Calculated properties

With r2SCAN, we obtain for cubic ZrCr2 (Fd-3m) (on the lattice of NbCr2) a DOS within ~0.2 eV of E_F of 0.605 states/eV per atom and a largest local magnetic moment (spin contribution) of 0.000 μ_B.

Calculations on monoclinic CuZr2 (C2/m) (at 7.5 GPa) with HSE06 yield a DOS within ~0.2 eV of E_F of 0.676 states/eV per atom.

With rSCAN, we obtain for tetragonal CaYPt2 (P4/mmm) (+1.5% uniaxial strain along [001]) a DOS within ~0.2 eV of E_F of 0.431 states/eV per atom.

Calculations on cubic CrAg3S4 (P-43m) with MS2 yield a DOS within ~0.2 eV of E_F of 0.613 states/eV per atom, a spin polarisation in the vicinity of the Fermi level of 37.77 % and a largest local magnetic moment (spin contribution) of 1.755 μ_B.